First-principles data

r2SCAN ΔSCF on r2SCAN+rVV10 geometries gives a surface Rh atom (bonded to H and 9 Rh, and to Si of the adsorbate; 0.1 Å above the adsorbate-free surface's top heavy atom) beside reacted SiHCl3 (split into Cl2Si (on Rh), H (on Rh) and Cl (on Rh)) on bare Rh(111) slab (coverage 1.01 per nm²) (remark: its lab check passed, but had no case like this; other products may be lower) a core-level Rh 3d5/2 binding energy (from the Fermi level, calibrated to one measured line) of 307.13 eV, a core-level Rh 3d5/2 binding-energy shift (relative to the substrate's own line) of -0.09 eV, an initial-state part of the Rh 3d5/2 shift (relative to the substrate's own line) of -0.40 eV and a final-state (screening) part of the Rh 3d5/2 shift (relative to the substrate's own line) of 0.31 eV.